Calculated properties

With ωB97M-V/SMD//B3LYP-D4, we obtain for the cleavage of the Zr–O bond by H₂O₂ (O–O bond retained) in water for the Zr(OH)F₂-OZr(OH)₃ cluster model of ZrO₂ (with 3 extra explicit water molecules and 1 M etchant, route where the new group first attaches to the metal) (remark: this method missed its lab check; the metal has fewer neighbors than in many solids, so may react far more easily than its film; the metal may hold too few waters; ωB97M-V's barriers on metals are below measured ones; forms with a further bridge, which can be much lower, were left out) a gas-phase electronic part of the Gibbs energy barrier at 25 °C of 114.6 kJ/mol, a continuum solvation part of the Gibbs energy barrier at 25 °C of -53.7 kJ/mol, a zero-point part of the Gibbs energy barrier at 25 °C of 1.5 kJ/mol, a thermal enthalpy part of the Gibbs energy barrier at 25 °C of -3.9 kJ/mol and an entropic (-TΔS) part of the Gibbs energy barrier at 25 °C of 7.7 kJ/mol.

With ωB97M-V/SMD//B3LYP-D4, we obtain for the aqueous cleavage of the Sc-N bond of Sc(OH)F(H2O)-NHSc(OH)2(H2O) (a cluster model of ScN) by H2O2 (keeping its O-O bond) (3 further explicit waters, etchant at 1 mol/L, a path on which the metal first binds the new group) (remark: this method missed its lab check; the metal has fewer neighbors than in many solids, so may react far more easily than its film; the metal may hold too few waters; ωB97M-V's barriers on metals are below measured ones; forms with a further bridge, which can be much lower, were left out) a gas-phase electronic part of the Gibbs energy barrier at 25 °C of 15.1 kJ/mol, a continuum solvation part of the Gibbs energy barrier at 25 °C of 40.2 kJ/mol, a zero-point part of the Gibbs energy barrier at 25 °C of -4.1 kJ/mol, a thermal enthalpy part of the Gibbs energy barrier at 25 °C of -3.8 kJ/mol and an entropic (-TΔS) part of the Gibbs energy barrier at 25 °C of 7.3 kJ/mol.

With ωB97M-V/SMD//B3LYP-D4, we obtain for the aqueous oxidation of the Si-C bond of Si(OH)F₂-CH₃ (a cluster model of a low-k organosilicate) by peracetic acid (3 extra explicit H2O, [etchant] = 1 M, multistep oxidation pathway) (remark: this method missed its lab check; probably too high, as this functional overestimates saddles with a long O-O bond) a gas-phase electronic part of the Gibbs energy barrier at 25 °C of 103.4 kJ/mol, a continuum solvation part of the Gibbs energy barrier at 25 °C of -25.8 kJ/mol, a zero-point part of the Gibbs energy barrier at 25 °C of 4.4 kJ/mol, a thermal enthalpy part of the Gibbs energy barrier at 25 °C of 0.4 kJ/mol and an entropic (-TΔS) part of the Gibbs energy barrier at 25 °C of 51.9 kJ/mol.

With ωB97M-V/SMD//B3LYP-D4, we obtain for the aqueous cleavage of the Si-O bond of Si(OH)3-OH by water (helped by NH3) (3 further explicit waters, etchant at 1 mol/L, associative path) (remark: this method missed its lab check) a gas-phase electronic part of the Gibbs energy barrier at 25 °C of -45.6 kJ/mol, a continuum solvation part of the Gibbs energy barrier at 25 °C of 42.8 kJ/mol, a zero-point part of the Gibbs energy barrier at 25 °C of 10.3 kJ/mol, a thermal enthalpy part of the Gibbs energy barrier at 25 °C of -0.6 kJ/mol and an entropic (-TΔS) part of the Gibbs energy barrier at 25 °C of 52.6 kJ/mol.

Calculations on the splitting of Ge(OH)₃-OSiH₃ (model cluster for the oxide of SiGe) at its Ge–O bond with HF₂⁻ as the etchant in aqueous medium (etchant at 1 mol/L, no additional explicit waters, associative path) with ωB97M-V/SMD//B3LYP-D4 (remark: this method missed its lab check; with so few waters the barrier may be far off) yield a gas-phase electronic part of the Gibbs energy barrier at 25 °C of 32.3 kJ/mol, a continuum solvation part of the Gibbs energy barrier at 25 °C of -0.7 kJ/mol, a zero-point part of the Gibbs energy barrier at 25 °C of -2.0 kJ/mol, a thermal enthalpy part of the Gibbs energy barrier at 25 °C of -1.5 kJ/mol and an entropic (-TΔS) part of the Gibbs energy barrier at 25 °C of 1.7 kJ/mol.

With ωB97M-V/SMD//B3LYP-D4, we obtain for the cleavage of the Si–Ge bond by HF in water for the Si(OH)₂F-GeH₃ cluster model of SiGe (3 additional explicit water molecules, 1 M etchant, associative mechanism) (remark: this method missed its lab check; ωB97M-V's barriers for Ge and SiGe are far above those from measured etch rates) a gas-phase electronic part of the Gibbs energy barrier at 25 °C of 91.9 kJ/mol, a continuum solvation part of the Gibbs energy barrier at 25 °C of -76.0 kJ/mol, a zero-point part of the Gibbs energy barrier at 25 °C of 1.4 kJ/mol, a thermal enthalpy part of the Gibbs energy barrier at 25 °C of 3.9 kJ/mol and an entropic (-TΔS) part of the Gibbs energy barrier at 25 °C of 37.6 kJ/mol.

With ωB97M-V/SMD//B3LYP-D4, we obtain for the aqueous cleavage of the Si-Si bond of SiH2(NH2)-SiH3 (a cluster model of silicon-rich nitride) by HF2⁻ (3 further explicit waters, etchant at 1 mol/L, associative path) (remark: this method missed its lab check) a gas-phase electronic part of the Gibbs energy barrier at 25 °C of -5.8 kJ/mol, a continuum solvation part of the Gibbs energy barrier at 25 °C of -28.3 kJ/mol, a zero-point part of the Gibbs energy barrier at 25 °C of 21.2 kJ/mol, a thermal enthalpy part of the Gibbs energy barrier at 25 °C of -2.3 kJ/mol and an entropic (-TΔS) part of the Gibbs energy barrier at 25 °C of 55.3 kJ/mol.

Calculations on the aqueous InCl₂(H₂O)-OIn(OH)₂(H₂O) + HF₂⁻ reaction (In–O cleavage, In₂O₃ cluster model) (with 3 extra explicit water molecules and 1 M etchant, route where the new group first attaches to the metal) with ωB97M-V/SMD//B3LYP-D4 (remark: this method missed its lab check; the metal has fewer neighbors than in many solids, so may react far more easily than its film; the metal may hold too few waters; ωB97M-V's barriers on metals are below measured ones; forms with a further bridge, which can be much lower, were left out) yield a gas-phase electronic part of the Gibbs energy barrier at 25 °C of 94.3 kJ/mol, a continuum solvation part of the Gibbs energy barrier at 25 °C of -33.3 kJ/mol, a zero-point part of the Gibbs energy barrier at 25 °C of -18.1 kJ/mol, a thermal enthalpy part of the Gibbs energy barrier at 25 °C of -1.6 kJ/mol and an entropic (-TΔS) part of the Gibbs energy barrier at 25 °C of 2.0 kJ/mol.

With ωB97M-V/SMD//B3LYP-D4, we obtain for the cleavage of the Si–O bond by H₃PO₄ in water for the Si(OH)₃-OSi(OSiH₃)₃ cluster model of SiO₂ (3 additional explicit water molecules, 1 M etchant, associative mechanism) (remark: this method missed its lab check) a gas-phase electronic part of the Gibbs energy barrier at 25 °C of -45.1 kJ/mol, a continuum solvation part of the Gibbs energy barrier at 25 °C of 32.8 kJ/mol, a zero-point part of the Gibbs energy barrier at 25 °C of 11.8 kJ/mol, a thermal enthalpy part of the Gibbs energy barrier at 25 °C of -2.9 kJ/mol and an entropic (-TΔS) part of the Gibbs energy barrier at 25 °C of 67.6 kJ/mol.

Calculations on the Si–N bond-breaking reaction between H₂PO₄⁻ and a cluster mimicking silicon nitride (Si(OH)₃-NHSi(OH)₃) under aqueous conditions (3 additional explicit water molecules, 1 M etchant, associative mechanism) with ωB97M-V/SMD//B3LYP-D4 (remark: this method missed its lab check; ωB97M-V's Si-N barriers are far below those from measured etch rates) yield a gas-phase electronic part of the Gibbs energy barrier at 25 °C of 83.6 kJ/mol, a continuum solvation part of the Gibbs energy barrier at 25 °C of -38.6 kJ/mol, a zero-point part of the Gibbs energy barrier at 25 °C of 8.1 kJ/mol, a thermal enthalpy part of the Gibbs energy barrier at 25 °C of -5.6 kJ/mol and an entropic (-TΔS) part of the Gibbs energy barrier at 25 °C of 12.1 kJ/mol.

With ωB97M-V/SMD//B3LYP-D4, we obtain for the aqueous oxidation of the Ge-H bond of GeH3-H by peracetic acid with HF (3 extra waters included explicitly, relative to the preassociated etchant at 1 M, single-step oxidation path) (remark: this method missed its lab check; B3LYP-D4 and ωB97M-V disagree, so the saddle may be misplaced; probably too high, as this functional overestimates saddles with a long O-O bond; ωB97M-V's barriers for Ge and SiGe are far above those from measured etch rates) a gas-phase electronic part of the Gibbs energy barrier at 25 °C of 104.6 kJ/mol, a continuum solvation part of the Gibbs energy barrier at 25 °C of -2.3 kJ/mol, a zero-point part of the Gibbs energy barrier at 25 °C of -6.0 kJ/mol, a thermal enthalpy part of the Gibbs energy barrier at 25 °C of 1.3 kJ/mol and an entropic (-TΔS) part of the Gibbs energy barrier at 25 °C of 38.7 kJ/mol.

With ωB97M-V/SMD//B3LYP-D4, we obtain for the wet-etch step in which H₂O₂ cleaves the Al-N bond of AlCl₂(H₂O)-NHAl(OH)₂(H₂O), a cluster representing AlN, in water without breaking its own O-O bond (with 3 extra explicit water molecules and 1 M etchant, route where the new group first attaches to the metal) (remark: this method missed its lab check; the metal has fewer neighbors than in many solids, so may react far more easily than its film; the metal may hold too few waters; ωB97M-V's barriers on metals are below measured ones; forms with a further bridge, which can be much lower, were left out) a gas-phase electronic part of the Gibbs energy barrier at 25 °C of 78.7 kJ/mol, a continuum solvation part of the Gibbs energy barrier at 25 °C of -2.4 kJ/mol, a zero-point part of the Gibbs energy barrier at 25 °C of -1.5 kJ/mol, a thermal enthalpy part of the Gibbs energy barrier at 25 °C of -1.6 kJ/mol and an entropic (-TΔS) part of the Gibbs energy barrier at 25 °C of 3.8 kJ/mol.